Compound  Space group  System  Theory  Remark  Result
vacuum-separated Hf₀.₅Zr₀.₅O₂ (111) slab containing 5 cation planes and constructed from the non-centrosymmetric orthorhombic structure (space group Pca2_1)  -  P ∥ c, alternating Hf/Zr planes, 3 H₂O(ads)/45 Å² on each face  one-shot HSE06 on r2SCAN+rVV10 orbitals and geometries  not checked against measurements; sensitive to the arrangement of H; the k-mesh can miss a band edge  ionization energy at the positive polar face 5.96 eV; ionisation energy at the polarisation's negative face 7.75 eV; electron affinity of the positive polar surface 1.06 eV; Eea (negatively polarised face) 2.86 eV; calculated bandgap (counting any surface states) 4.9 eV
BAs  F-43m  in shear on (111) along [11-2], other stresses relaxed  r2SCAN meta-GGA  -  true stress in shear at 21% strain 17.3 GPa; true stress in shear at 24.5% strain 18.4 GPa; true stress in shear at 28% strain 19.4 GPa; true stress in shear at 31.5% strain 20.0 GPa; true stress in shear at 35% strain 20.6 GPa; true stress in shear at 38.5% strain 20.8 GPa
a-GaZnO (Ga:Zn = 1:1)  -  O atom (neighbours Ga at 1.87 Å (which has 4 O), Ga at 1.89 Å (4 O), Zn at 1.90 Å (4 O); 2.84 Å from the defect) at an O vacancy holding one H (charge +1; as H on metal; the missing O was bonded to 3 Ga; nearest metals Ga at 1.7 Å, Ga at 2.0 Å, Ga at 2.7 Å, Zn at 3.2 Å and Zn at 3.2 Å)  LAK ΔSCF on r2SCAN geometries  not checked against measurements; a learned potential made the glass; without the cell's charged background, about 0.2 eV higher per unit of positive charge  XPS chemical shift ΔEb of the O 1s level relative to its mean in the defect-free film 0.08 eV
amorphous InGaZnO4 (cooled at 270 K/ps)  -  O atom (bonded to 1 In, 2 Ga and 1 Zn; 2.79 Å from the defect) at interstitial H (charge -1; as a hydroxyl; nearest metals Ga at 2.4 Å, In at 2.5 Å, Zn at 2.6 Å, In at 2.7 Å and Zn at 2.7 Å)  r2SCAN meta-GGA  not checked against measurements; a learned potential made the glass; it may ionize in a larger cell; metals trap two of the electrons, and in HSE06 such forms are almost never as stable as charge +1; includes a lasting rearrangement of the glass; without the cell's charged background, about 0.2 eV higher per unit of positive charge; with the core hole its sign may differ  initial-state oxygen 1s core-electron binding energy minus its mean value in the film without defects 0.55 eV; O 1s binding energy shift in the initial-state approximation, relative to the same atom without the defect 0.26 eV
4H-SiC  P63mc  interstitial O next to interstitial O, 4H polytype, charge +1, spin 1/2, about Cs symmetry, nucleus: O with 1 C at 1.42 Å and 1 Si at 1.58 Å, part of the defect, 2.27 Å from the atom with the most spin  r2SCAN on HSE06 geometries  this charge is never the stable one  nuclear quadrupole coupling constant of ¹⁷O -8.39 MHz; integrated spin magnetization in the atom's Voronoi volume 0.036 electrons
WF₆ adsorbed on hydroxylated m-ZrO₂(1̄11), 4.5 bridging OH nm⁻²  -  0.75 intact molecules per nm²  RPBE-D3//r2SCAN+rVV10  not checked against measurements; a bond of the surface opens  adsorption energy, defined as E(adsorbate/surface) − E(surface) − E(free adsorbate) -1.52 eV
gas-phase reaction Sc(hfac)3 → Sc(hfac)2 + hfac  -  hfac: hexafluoroacetylacetonato  a collision-limit estimate on r2SCAN-D4//PBE0-D3(BJ)  not checked against measurements; the functionals disagree widely; the program warned about an electronic state  upper-limit estimate of log10(k∞ / s⁻¹) at T = 200 °C -24.1; upper-limit estimate of log10(k∞ / s⁻¹) at T = 300 °C -16.1; upper-limit estimate of log10(k∞ / s⁻¹) at T = 400 °C -10.5
interstitial H in amorphous In-Ga-Zn oxide (In:Ga:Zn = 1:4:1)  -  174-atom sample no. 5  r2SCAN meta-GGA  a learned potential made the glass; not checked against measurements  average site energy over all O sites, referenced to the lowest-energy configuration found, q = +1 1.09 eV; σ(E) across all O sites at charge +1 0.44 eV